Simulation summary

CCSD(T)//ωB97X-D3(BJ) predicts that the gas-phase protolysis SiH3N(CH3)2 + HCOOH → SiH2(N(CH3)2)(OCHO) + H2 (remark: the same calculation in ωB97M-V missed its lab check on activation energies) has an enthalpy of activation at 298 K (singlet pathway, from separated reactants) of 89.9 kJ mol⁻¹.

PBE0-D3(BJ) predicts that the gas-phase reaction Zn(iBu)Cl → ZnHCl + Me2C=CH2 (remark: not checked against measurements) has a ΔH‡ (298 K), one step of 193.1 kJ mol⁻¹ and a Δ‡S (one step, 298 K, 1 bar) of -9 J/(mol K).

PBE0-D3(BJ) gives the gas-phase reaction SiF3(NEtMe) → SiF3(NHMe) + C2H4 (remark: not checked against measurements) a ΔH‡ (298 K), one step of 303.3 kJ mol⁻¹ and a Δ‡S (one step, 298 K, 1 bar) of 3 J/(mol K).

PBE0-D3(BJ)//ωB97X-D3(BJ) predicts that the gas-phase reaction SiCl(CH3)3 + cyclo[NHSiH2NHSiH2] → Si(CH3)3(cyclo[NSiH2NHSiH2]) + HCl (second reactant: a molecular model of a silazane ring of two Si; surface modeled: silicon nitride) (remark: not checked against measurements; a structure keeps a stray imaginary mode) has an enthalpy of activation at 298 K (singlet pathway, from separated reactants) of 101.7 kJ mol⁻¹.

CCSD(T)//PBE0-D3(BJ) predicts that the gas-phase reaction SnH3I → SnH2 + HI (remark: not checked against measurements; the saddle lies below the separated products) has a ΔH‡ (298 K), one step of 173.6 kJ mol⁻¹.

PBE0-D3(BJ) gives the gas-phase reaction TaF4(NHMe) → TaHF4 + HN=CH2 (remark: not checked against measurements; the saddle lies below the separated products) a ΔH‡ (298 K), one step of 205.6 kJ mol⁻¹ and a Δ‡S (one step, 298 K, 1 bar) of -6 J/(mol K).

ωB97M(2)//PBE0-D3(BJ) predicts that the gas-phase reaction Hf(NMe2)3(NiPr2) → HfH(NMe2)3 + iPrN=CMe2 (remark: not checked against measurements; the saddle lies below the separated products) has a ΔH‡ (298 K), one step of 153.1 kJ mol⁻¹.

PW6B95-D3(BJ)//ωB97X-D3(BJ) gives the gas-phase silylation WF6 + SiH4 → W(SiH3)F5 + HF (remark: not checked against measurements) an enthalpy of activation at 298 K (singlet pathway, from separated reactants) of 209.9 kJ mol⁻¹.